Computed values

Ge₂BiSbTe₄Se in Cm by MACE-MPA-0 (machine-learned potential) (remark: doubtful: the cell and its end members may not have kept one structure) → enthalpy of mixing ΔH_mix from the Cm end members Ge₂BiSbTe₅ and Ge₂BiSbSe₅ 0.977 meV/atom